| crystal | symmetry | theory | remark | result |
|---|---|---|---|---|
| BaSr3S4 | #65 | optB88-vdW | - | formation energy -2.43 eV/atom |
| PtHgF6 | #148 | r2SCAN | without LO-TO splitting | highest zone-center phonon 593 cm-1 |